tetragonal AuRhCa2 in P4/mmm
functional: r²SCAN
interband part of Im ε(ω) at a photon energy of 3 eV: 5.3
interband part of Im ε(ω) at a photon energy of 5 eV: 5.3

monoclinic CrBiCaO5 in P2_1/c
functional: r2SCAN+U
B/G: 2.06
longitudinal speed of sound: 4.30 km s⁻¹
shear wave velocity: 2.33 km s⁻¹
average sound speed v_avg: 2.60 km s⁻¹
Debye temp.: 308 K
theoretical minimum κL: 0.79 W/m-K

SrCaVF6 in P-31c
functional: r2SCAN+U
magnetization: 0.25 T

monoclinic ordered Sr0.5Ca0.5PbBr4 in P2/m
functional: r2SCAN shifted to the HSE06 gap + spin-orbit coupling
zero-frequency electronic refractive index: 2.00
ε_inf: 3.98
index of refraction at 589 nm: 2.09
birefringence in the long-wavelength limit: 0.053
refractive-index anisotropy at 589 nm: 0.062
constringence: 14

tetragonal AlMg2AgTe4 in I-42m
functional: r2SCAN+rVV10
occupied Te 5p band centre relative to the VBM: -2.04 eV

CeAg2Cl8 in C2/c
functional: r2SCAN+rVV10
silver electric field gradient (Vzz): 5.67 ×10²¹ V/m²
asymmetry parameter η of the Ag EFG tensor: 0.13

tetragonal Cu2SrS2 in I4_1/amd
functional: r²SCAN
density of states effective mass for electrons: 0.93 m_e
effective density of states in the conduction band at 300 K: 2.3e+19 cm^-3
energy distance from the lowest conduction band to the next: 0.00 eV
effective mass of holes: 0.97 m_e
density of states effective mass of holes: 2.6 m_e
300 K effective density of valence-band states NV: 1e+20 cm^-3

ZrNb5Ru6 in P2/m
functional: r²SCAN
partial DOS of Zr 4d states at EF per eV and Zr atom: 0.21
partial DOS of Nb 4d states at EF per eV and Nb atom: 0.67
partial DOS of Ru 4d states at EF per eV and Ru atom: 0.42

tetragonal ZnNi4La2Ge3 in P-4m2
functional: r²SCAN
density of states at the Fermi energy: 0.60 per eV per atom

ZnSn2F6 in C2/m
functional: r2SCAN+rVV10
F 2p electron count per atom (filled states): 5.6
occupied F 2p band centre relative to the VBM: -3.81 eV

BiTiGeO6 in P-31c
functional: r²SCAN
interband part of Im ε(ω) at a photon energy of 0.5 eV: 0.81
interband part of Im ε(ω) at a photon energy of 0.75 eV: 0.13
interband part of Im ε(ω) at a photon energy of 1 eV: 0.46
interband part of Im ε(ω) at a photon energy of 1.25 eV: 2.0
interband part of Im ε(ω) at a photon energy of 1.5 eV: 1.9
interband part of Im ε(ω) at a photon energy of 2 eV: 3.1

tetragonal GaZrY in I4/mmm
functional: r²SCAN
interband part of Im ε(ω) at a photon energy of 0.5 eV: 38
interband part of Im ε(ω) at a photon energy of 0.75 eV: 53
interband part of Im ε(ω) at a photon energy of 1 eV: 40
interband part of Im ε(ω) at a photon energy of 1.25 eV: 32
interband part of Im ε(ω) at a photon energy of 1.5 eV: 23
interband part of Im ε(ω) at a photon energy of 2 eV: 11

monoclinic VMnCa2O6 in P2_1/m
functional: r2SCAN+U
remark: Some of its fitted couplings may be false, so none of these values can be relied on
Néel point: 48 K
MFA critical temperature Tc: 70 K
ΘCW: -56 K
magnon bandwidth: 9.9 meV
highest magnon speed: 4.9 km s⁻¹
slowest spin-wave velocity vsw: 1.8 km s⁻¹

trigonal Ga3Au2 in P-3m1
functional: r²SCAN
volume per atom: 19 Å³ per atom

tetragonal GaIr5Sc2Si2 in P4/mbm
functional: r²SCAN
interband part of Im ε(ω) at a photon energy of 0.5 eV: 59
interband part of Im ε(ω) at a photon energy of 0.75 eV: 41
interband part of Im ε(ω) at a photon energy of 1 eV: 29
interband part of Im ε(ω) at a photon energy of 1.25 eV: 20
interband part of Im ε(ω) at a photon energy of 1.5 eV: 14
interband part of Im ε(ω) at a photon energy of 2 eV: 14

orthorhombic Ag2La5C2 in Pbam
functional: r²SCAN
plasma energy: 1.75 eV
root-mean-square Fermi velocity: 2.00 ×10⁵ m/s
ρ0λ product: 36.3 ×10⁻¹⁶ Ω m²
minimum unscreened plasma frequency: 1.68 eV
largest principal plasma frequency: 1.84 eV
resistivity–mean free path product along the best axis: 33.3 ×10⁻¹⁶ Ω m²

YPdGa5 in P4/mmm
functional: r²SCAN
Y 4d electron count per atom (filled states): 2.4
centre of gravity of the occupied Y 4d states with respect to the Fermi energy: -3.11 eV
Pd 4d electron count per atom (filled states): 9.2
centre of gravity of the occupied Pd 4d states with respect to the Fermi energy: -4.45 eV
Ga 4s electron count per atom (filled states): 1.1
centre of gravity of the occupied Ga 4s states with respect to the Fermi energy: -6.57 eV

Li3Cr2HfS6 in C2/m
functional: r²SCAN
Hf quadrupolar coupling constant CQ (absolute value): 475 MHz
highest NQR transition frequency for Hf: 102 MHz

triclinic V6MgO5F19 in P1
functional: r2SCAN+U+rVV10
B/G: 1.49
longitudinal speed of sound: 4.46 km s⁻¹
shear wave velocity: 2.65 km s⁻¹
average sound speed v_avg: 2.94 km s⁻¹
Debye temp.: 382 K
theoretical minimum κL: 1.0 W/m-K

cubic WN2 in Fd-3m
functional: r²SCAN
calculated energy band gap: 1.0 eV

orthorhombic Sn2GeSe3 in Immm
functional: r2SCAN+rVV10
shear modulus: 34.8 GPa
E: 87.0 GPa
Poisson's ratio: 0.25
mass density: 6.02 g/cm3
K: 58.2 GPa
AU: 2.3

orthorhombic Zn3Y in Cmcm
functional: r²SCAN
free-carrier plasma energy without interband screening: 4.90 eV
lowest of the three principal unscreened plasma energies: 4.15 eV
lowest-energy plasmon: 13.42 eV
plasmonic FOM (−Re ε/Im ε) at 633 nm: 0.81
αs (opaque sample): 32 %
visible light transmission (VLT) through a 10 nm film: 34 %

trigonal PdBiSe in P3m1
functional: r²SCAN
free-carrier plasma energy without interband screening: 5.41 eV
lowest of the three principal unscreened plasma energies: 4.58 eV
lowest-energy plasmon: 17.01 eV
plasmonic FOM (−Re ε/Im ε) at 633 nm: 0.17
αs (opaque sample): 35 %
visible light transmission (VLT) through a 10 nm film: 16 %

Chevrel-phase Mo6TbS8
functional: r²SCAN
interband part of Im ε(ω) at a photon energy of 3 eV: 14
interband part of Im ε(ω) at a photon energy of 5 eV: 12

monoclinic Sn2Ti3Mn3O16 in Cm
functional: r2SCAN+U
C44: 44.2 GPa
C55: 51.4 GPa
C66: 84.9 GPa
C15: -1.5 GPa
C25: -4.4 GPa
C35: -2.3 GPa

tetragonal Al8Cr4Pr in I4/mmm
functional: r²SCAN
plasma energy: 2.06 eV
root-mean-square Fermi velocity: 3.29 ×10⁵ m/s
ρ0λ product: 39.6 ×10⁻¹⁶ Ω m²
minimum unscreened plasma frequency: 1.68 eV
largest principal plasma frequency: 2.23 eV
resistivity–mean free path product along the best axis: 34.1 ×10⁻¹⁶ Ω m²

monoclinic Pt8Rh2V in C2/m
functional: r²SCAN
heat of formation: -0.2 eV per atom

rhombohedral InMg3La4 in R-3m
functional: r²SCAN
bulk modulus: 37 GPa

BaP3 in C2/m
functional: r2SCAN shifted to the HSE06 gap
calculated absorption edge offset above Eg: 0.67 eV
direct-transition absorption onset at α = 10 × 10⁴ cm⁻¹: 2.33 eV
direct contribution to the absorption coefficient at 589 nm: 5.0 per μm
ideal solar cell efficiency η (thickness L = 0.5 μm, direct absorption): 18.7 %

monoclinic In2CuF8 in C2/m
functional: r2SCAN+U
formation energy relative to the convex hull: 26 meV per atom
mass density: 5.33 g/cm3

monoclinic ordered La3SbTe0.5S1.5 in C2/m
functional: r2SCAN+rVV10
free-carrier plasma energy without interband screening: 2.77 eV
lowest of the three principal unscreened plasma energies: 2.67 eV
lowest-energy plasmon: 11.12 eV
αs (opaque sample): 60 %
visible light transmission (VLT) through a 10 nm film: 58 %
energy width ΔE of the hyperbolic window: 0.00 eV

monoclinic Rb2Zn(SO4)2·6H2O in P2_1/c
functional: r²SCAN
rubidium electric field gradient (Vzz): 1.40 ×10²¹ V/m²
asymmetry parameter η of the Rb EFG tensor: 0.78
Rb quadrupolar coupling constant CQ (absolute value): 4.50 MHz
highest NQR transition frequency for Rb: 2.47 MHz
zinc electric field gradient (Vzz): -3.37 ×10²¹ V/m²
asymmetry parameter η of the Zn EFG tensor: 0.45